WC predicts that ScIrO4 (001) (space group P21/c, No. 14) (d_slab = 10.5 Å) (remark: doubtful: it includes the strain energy of another functional's geometry) has an E_surf of 1.4 J m-2.

DFT-r2SCAN predicts that the (010) surface of Ca2GaSi (space group Amm2) (6.6 Å film) has a mean nearest-neighbour (NN) spacing of 2.784 Å, an extent of the slab's atomic coordinates along the surface normal of 4.387 Å and a minimum distance between any two atoms of 2.437 Å.

DFT-HSE06 predicts that PdNiSn (space group P21/m, No. 11) has a DOS within ~0.4 eV of EF of 0.246 states/eV per atom.

DFT-r2SCAN gives a neutral Ga vacancy (site 1 of 4) in In3Ga4AlSb8 (space group Cm) (48-atom cell) (remark: doubtful) a M_tot per cell of 0.952 μ_B and a largest single-site spin moment (m_max) of 0.186 μ_B.

DFT-r2SCAN gives rhenium incorporated on the zirconium sublattice (ReZr) in zirconium(IV) oxide (ZrO2) (space group P42/nmc, No. 137) (substitution level 1/16) a M_tot per cell of 1 μ_B.

DFT-r2SCAN predicts that MoRhPt (110) (space group I4mm, No. 107) (d_slab = 3.9 Å) has a work function φ of 4.9 eV.

DFT-HSE06 gives a neutral vacancy on the antimony sublattice (VSb) in BaSrAg2Sb2 (space group P-3m1, No. 164) (supercell of 24 atoms) a computed electronic gap between occupied and empty levels of 0.000 eV.

N12-SX gives SrCuSeF (100) (space group P4/nmm, No. 129) (d_slab = 8.0 Å) an ionisation energy of 4.2 eV.

DFT-PBEsol predicts that a neutral vacancy on the copper sublattice (VCu) in LaCu2GaGe (space group I4mm, No. 107) (25-atom host supercell, chemical potentials taken from the elemental phases) has a defect formation energy of 1.0 eV.

AM05 gives neutral antisite aluminum on the molybdenum sublattice (AlMo) (8-fold site) in TaWMo4Al2 (space group R-3m, No. 166) (32-atom host supercell, chemical potentials taken from the elemental phases) (remark: doubtful: it includes the strain energy of another functional's geometry) a defect formation energy of -0.5 eV.

As measured, KMnCl3 (α, Pnma) has an ordered moment of 4.6 μB (for Mn). RS-DDH gives potassium manganese trichloride (KMnCl3) (space group I4/mcm, No. 140) a computed largest energy gap near the Fermi level of 6.179 eV, a computed electronic gap between occupied and empty levels of 6.179 eV and a largest single-site spin moment (m_max) of 4.532 μ_B.

DFT (LDA) predicts that a neutral Si-on-Al antisite (3-fold site) in Hf2Al2Si2C5 (space group R3m) (44-atom cell, from the pure elements) (remark: doubtful: it includes the strain energy of another functional's geometry) has a defect formation energy of 1.4 eV.